Calculated properties

formula & case & theory & remark & lowest eigenvalue of the elastic dipole tensor in charge state +1, with the Fermi level at the VBM (positive for lattice expansion) [eV] & P$_{2}$ (principal elastic dipole components ordered P$_{1}$ ≤ P$_{2}$ ≤ P$_{3}$, positive = expansive), q = +1, E$_{F}$ = E$_{VBM}$ [eV] & P$_{max}$(q = +1, E$_{F}$ = E$_{VBM}$), largest eigenvalue of the elastic dipole tensor (positive = expansion) [eV] \\
\hline
4H-SiC & complex of a carbon-site vacancy and a boron-for-silicon substitution, most stable geometry for each charge state & DD-r2SCAN & not checked against measurements & -14.1 & -14.1 & -0.2 \\